PBEsol (partly with r2SCAN force constants) + T-matrix and Boltzmann transport predicts that the point defect Cu_{Si} in 4H-SiC [P6₃mc, no. 186] (4H polytype, hexagonal (h) Si site, charge -2, 1 unpaired electron, no free-carrier scattering, 1e20 defects/cm³) (remark: the same calculation in r2SCAN missed its lab check on dopants that give free carriers; the defect's scattering is probably a little low; leaves out scattering by the defect's spin or reorientation; rough, as its electronic state depends on the k-points; sensitive to a small gap between the defect's levels) has an average phonon-defect relaxation rate 1/τ at 2 THz, force-constant change only of 1.3 ns⁻¹, an average phonon-defect relaxation rate 1/τ at 3 THz, force-constant change only of 8.2 ns⁻¹, an average phonon-defect relaxation rate 1/τ at 4 THz, force-constant change only of 37 ns⁻¹, an average phonon-defect relaxation rate 1/τ at 6 THz, force-constant change only of 210 ns⁻¹, an average phonon-defect relaxation rate 1/τ at 8 THz, force-constant change only of 160 ns⁻¹ and an average phonon-defect relaxation rate 1/τ at 12 THz, force-constant change only of 110 ns⁻¹.
DFT-r2SCAN gives Cr at the Mo Σ3 (111) symmetric tilt GB with [11̄0] tilt axis (bcc) (most stable interstitial site, one solute atom per 0.69 nm²) (remark: this method missed its lab check) a solute segregation energy, referenced to a substitutional site in bulk Mo (negative values favour segregation) of -0.32 eV.
PBEsol ΔSCF on r2SCAN+rVV10 geometries gives a W atom (in F4W; bonded to 4 F, and to 2 O of the surface) of the adsorbed product of the step WF5* → WF4* + F* (earlier: WF6 dissociates at its bond to F) on bare m-ZrO₂(1̄11) surface (coverage 0.75 per nm²) (remark: its lab check passed, but had no case like this; its calibration, in a metal, may not carry over; the product may have lower forms; less sure, as electrons probably drifted into a level that the hole pulls down; less sure for a transition metal in a compound) a W 4f7/2 core-level binding energy (CLBE, from the surface's pre-adsorption vacuum level, aligned to one measured peak) of 41.06 eV.
LAK on r2SCAN geometries predicts that an O atom (bonded to 4 In; 2.80 Å from the defect) at an O vacancy (charge 0; the missing O was bonded to 4 In; nearest metals In at 1.8 Å, In at 2.0 Å, In at 2.4 Å, In at 2.7 Å and In at 3.9 Å) in amorphous In-Ga-Zn-O (In:Ga:Zn = 10:1:1) (remark: such values missed their lab check; a learned potential made the glass) has a ¹⁷O quadrupolar coupling constant C_Q of -2.26 MHz.
r2SCAN+rVV10 gives Cd-doped wurtzite ZnO with Cd on 8.33% of cation sites ((0001) film at +1% biaxial strain, one quasi-random Zn44Cd4O48 cell, single domain) a clamped-ion piezoelectric constant e33 of -0.65 C m⁻², an e33, ionic part of 2.16 C m⁻² and a clamped-ion elastic constant C33 of 286 GPa.
DFT-r2SCAN predicts that Sn at the hcp Ru Σ7(0001) twist boundary (0.75 solute atoms per nm²) (remark: this method missed its lab check) has a segregation energy at the most favorable segregation site, referenced to the lowest-energy bulk Ru site (negative means segregation is favorable) of -0.76 eV.
HSE06 ΔSCF on r2SCAN+rVV10 geometries gives a surface O atom (bonded to 3 La, and to C of the adsorbate; 0.5 Å above the adsorbate-free surface's top heavy atom) beside intact adsorbed acetic acid on hexagonal La₂O₃ with a bare (0001) surface (coverage 0.83 per nm²) (remark: its lab check passed, but had no case like this; the substrate's O line converged slowly; at best metastable, as a reacted form is lower; a little less sure, as it converged slowly) a ΔBE(O 1s) vs. the substrate peak of 2.14 eV.
RPBE//r2SCAN+rVV10 gives the reaction O-H* + O-SiH2(NEt2)* → (O)2SiH2* + HNEt2 (later ligand exchange; following O-H* + SiH2(NEt2)2 → O-SiH2(NEt2)* + HNEt2; the grafted Si is bonded to one O of the surface) on hydroxylated monoclinic HfO2(-111), with 2.3 terminal OH and 2.3 bridging OH per nm² (1.31 nm² cell) (remark: r2SCAN+rVV10 missed its lab check on barriers; other bonds change too; the path ends above the lowest product, and the step's own rise may be far lower) an overall activation energy (maximum energy increase from any state to any later state, including desorption) of 0.61 eV.
DFT-r2SCAN gives RuSi [Pm3̄m, no. 221] (in compression along [111], other stresses relaxed) (remark: past the first instability in r2SCAN) a lowest vibrational frequency of a small supercell strained 12% in compression (rigid translations removed, imaginary shown as negative) of -1.66 THz, a lowest vibrational frequency of a small supercell strained 20% in compression (rigid translations removed, imaginary shown as negative) of -8.10 THz and a lowest vibrational frequency of a small supercell strained 30% in compression (rigid translations removed, imaginary shown as negative) of -15.64 THz.
r2SCAN+rVV10 predicts that SiH2(NEt2)2 adsorbed on bare β-Ga2O3(010) (coverage 0.49 per nm², intact) (remark: not checked against measurements; partly dissociated, with a bond stretched by over 18%; the surface is metastable, as it has a lower form; at best metastable, as a reacted form is lower in r2SCAN+rVV10) has a binding energy to the surface (negative if bound) of -3.07 eV.
PBEsol (partly with r2SCAN force constants) + T-matrix and Boltzmann transport predicts that the point defect Liᵢ in cassiterite (SnO₂) (charge +1, no free-carrier scattering, 1e20 defects/cm³) (remark: the same calculation in r2SCAN missed its lab check on dopants that give free carriers; the defect's scattering is probably a little low) has a mean phonon relaxation rate due to defect scattering at 1.5 THz of 0.90 ns⁻¹, a mean phonon relaxation rate due to defect scattering at 2 THz of 4.8 ns⁻¹, a mean phonon relaxation rate due to defect scattering at 3 THz of 29 ns⁻¹, a mean phonon relaxation rate due to defect scattering at 4 THz of 26 ns⁻¹, a mean phonon relaxation rate due to defect scattering at 6 THz of 37 ns⁻¹ and a mean phonon relaxation rate due to defect scattering at 8 THz of 85 ns⁻¹.
DFT-HSE06 gives interstitial oxygen near the interface between amorphous HfO₂ and the underlying amorphous InGa₃Zn₂O₈ (1.1 Å into the amorphous InGa3Zn2O8 from interface 1, bonded to 1 Hf + 1 O at charge +2, bonded to 1 Ga + 1 Hf + 1 In at charge -2) (remark: one site in one model) a net spin moment, q = -1 of 1 μ_B, a closest-neighbor bond length of the O atom, to Hf, charge state -1 of 2.085 Å, an IAO charge on the oxygen atom (q = -1) of -0.48 e and a largest Hirshfeld atomic magnetic moment, on O, in charge state -1 of 0.80 μ_B.